Formula, Space group, Case, Functional, Remark, Result
N at the Σ3 (112)[1-10] symmetric tilt grain boundary in fcc Rh, -, one solute atom per 0.71 nm², PBEsol, only its sign in r2SCAN was checked against measurements, "Rice-Wang change in work of separation per solute atom, solute left in its as-cleaved position (negative if embrittling) -1.07 eV"
gaseous WS3, -, name: tungsten trisulfide, r2SCAN-D4//ωB97X-D3(BJ), not checked against measurements; lacks the spin-orbit correction, VDE (anion) 4.08 eV
gaseous MoCpMe2⁻, -, "triplet, anion of: (cyclopentadienyl)dimethylmolybdenum", r2SCAN-D4//ωB97X-D3(BJ), a ground state's spin is unsure, relative electronic energy of the quintet state (triplet = 0) -0.01 eV
aqueous-phase [Co(C2H3N)(H2O)5]2+, -, "octahedral, quartet, ligand bound by 1 N; ligand, in any protonation state: acetonitrile", ωB97M-V/SMD//B3LYP-D4 with no outer waters, -, Co charge in Knizia's intrinsic atomic orbital scheme 1.43 e; intrinsic atomic orbital charge on the acetonitrile ligand 0.11 e; average IAO charge per water ligand 0.09 e; q_IAO(most positive H) 0.437 e; spin population at the Co center 2.80
the gas-phase dissociation SiMe2(OSiH3) → SiMe2 + SiH3O, -, -, PBE0-D3(BJ)//ωB97X-D3(BJ), not checked against measurements, 0 K bond dissociation energy 4.57 eV
wurtzite ZnO, P6_3mc, "sodium-gallium pair (Na_Zn–Ga_Zn), charge 0, atom: Na with 4 O at 2.16 to 2.21 Å, part of the defect", r2SCAN ΔSCF, "such values missed their lab check, which had only other elements", Na 1s XPS chemical shift vs. Na on the Zn site (q = -1) 0.52 eV; initial-state contribution to the Na 1s core-level shift relative to substitutional Na on the Zn site in charge state -1 0.51 eV; core-hole screening contribution to the Na 1s binding-energy shift with respect to substitutional Na_Zn with charge -1 0.01 eV
Al-doped rutile TiO2 with 2 Al replacing Ti and 1 O vacancy per 8 formula units, -, "lowest-energy ordering sampled, (100) thin film, biaxial misfit strain of +2%, P1 structure, undistorted rutile axes, clamped single domain at 0 K", PBEsol, "the same calculation in r2SCAN+rVV10 missed its lab check; the cell is polar, so this may be a frozen ferroelectric's response; r2SCAN+rVV10 missed a lab check of how strain shifts anatase's soft mode; undoped rutile TiO2 comes out much too soft", "out-of-plane induced polarization at 1 MV/cm (softer sense) 2.47 μC/cm²; ESD (1 MV/cm, field normal to film, softer sense) 1.24 J/cm³"
F-for-O substitution in amorphous In-Zn oxide with 1 In to every 3 Zn, -, "O site originally coordinated by four Zn atoms at 1.92, 1.96, 1.99 and 2.02 Å", DD-PBE0, a learned potential made the glass; not checked against measurements; one site in one model; includes a lasting rearrangement of the glass, (+/-) thermodynamic transition level below the conduction band edge -1.06 eV
SiC, F-43m, "In_Si at the (111) CTB, ortho-twin, in the -1 charge state", r2SCAN, -, "indium Bader net charge at the nearest site to the fault plane 1.24 e; d_NN(In), site closest to fault plane 2.124 Å; Bader charge of In far from the fault 1.24 e; nearest-neighbor distance of In far from the fault 2.123 Å"
a-SiO2 (4.1 OH/nm²), -, "Hf atom (in C3H9HfNO; bonded to O and N, and to 2 O of the surface) of the adsorbed product of the step (O)2Hf(NEtMe)2* + H2O → (O)2Hf(NEtMe)(OH)* + HNEtMe (earlier: Hf(NEtMe)4 binds at O-H and loses NEtMe as HNEtMe, then the grafted group loses NEtMe as HNEtMe to another O-H), adsorbate coverage of 0.69 per nm²", HSE06 ΔSCF on r2SCAN+rVV10 geometries, "not checked against measurements; one small patch, and a learned potential made the glass; the surface is metastable, as it has a lower form; the product may have lower forms; less sure for a transition metal in a compound", ΔBE(Hf 4f7/2) vs. Hf bonded to 4 N in Hf(NEtMe)4(g) 1.99 eV
bixbyite In2O3, -, "hydrogen-silicon pair (H_i–Si_In), +2 charge state, on the indium site with 6 oxygen neighbors between 2.13 and 2.23 Å", r2SCAN, -, Bader partial charge q on one oxygen atom lying 3.5 Å from the defect center -1.26 e; q_Bader(O) for one atom 3.6 Å from the defect center (lower of 2 distinct values at this distance) -1.49 e; q_Bader(O) for one atom 3.6 Å from the defect center (higher of 2 distinct values at this distance) -1.28 e; mean Bader charge on 2 O atoms at 3.7 Å from the defect centre -1.27 e; Bader partial charge q on one indium atom lying 4.0 Å from the defect center 1.92 e; Bader partial charge q on one indium atom lying 4.4 Å from the defect center 1.94 e
"SiCl3N(C(CH3)(NCH3))(CH3)/δ-Ni2Si(100) (Ni-terminated, cell axes b < a < c)", -, -, optB88-vdW//rev-vdW-DF2, "the same calculation in rev-vdW-DF2 missed its lab check; a lower, chelated state may have been missed; some starts fell apart, so it may be short-lived", "ΔE_ads (negative for stable adsorption) -1.58 eV; E_f vs. CH4(g), NH3(g), SiH4(g), HCl(g) and H2(g) -0.27 eV"
single Hf atom on freestanding pristine monolayer InSe, -, at its adsorption site, r2SCAN+rVV10, this method missed its lab check; the atom pulls one of the sheet's from its place, d_⊥ from the sheet mid-plane 3.12 Å
monoclinic HfO2, P21/c, "interstitial N, in its lowest form at each charge", r2SCAN, not checked against measurements, "lowest eigenvalue of the elastic dipole tensor in charge state +3, with the Fermi level at the VBM (positive for lattice expansion) 4.2 eV; elastic dipole tensor, middle principal component, q = +3, E_F at VBM, positive if the defect expands the lattice 11.1 eV; largest principal elastic dipole component, q = +3, Fermi level referenced to and set at the VBM (positive sign for lattice dilation) 17.2 eV"
calcium-doped tetragonal ZrO2 (space group P42/nmc) with Ca on 9.38% of its cation sites and compensating vacancies on 4.69% of its O sites, -, "zero external stress, random alloy modelled by one Zr29Ca3O61 SQS", r2SCAN+rVV10, this method missed its lab check, "ε_r^S (static, mean) 34.9; lowest principal static dielectric constant at constant strain 27.0; intermediate principal clamped static permittivity ε^S 34.7; highest principal component of the static clamped-strain permittivity 43.1"
the reaction CHC* → CH* + C* on Ir(111), -, -, harmonic transition-state theory on rev-vdW-DF2, this method missed its lab check on barriers, "log10(k_f/s⁻¹) at 200 °C 5.1; log10(k_f/s⁻¹) at 300 °C 6.4; log10(k_f/s⁻¹) at 400 °C 7.3; log10 of the reverse rate constant in s⁻¹ at 300 °C, per site at unit coverages 0.4"